First-principles data

| crystal | space group | case | method | remark | result |
|---|---|---|---|---|---|
| gold thallium chloride AuTlCl₄ | C2/m | - | LDA | doubtful | density of states within about 0.2 eV of the Fermi level 0.269 states/eV per atom |
| intermetallic GaAl₂ | P-3m1 | +2.4% biaxial strain in the (0001) plane | PBEsol | - | density of states within about 0.2 eV of the Fermi level 0.379 states/eV per atom; mean Fermi velocity 13.99 10⁵ m/s |
| Au | Im-3m | - | WC | - | density of states within about 0.2 eV of the Fermi level 0.298 states/eV per atom; mean Fermi velocity 13.54 10⁵ m/s |
| ordered Ta₀.₂Nb₀.₈N | C2/m | at 5 GPa | r2SCAN | - | density of states within about 0.2 eV of the Fermi level 0.340 states/eV per atom |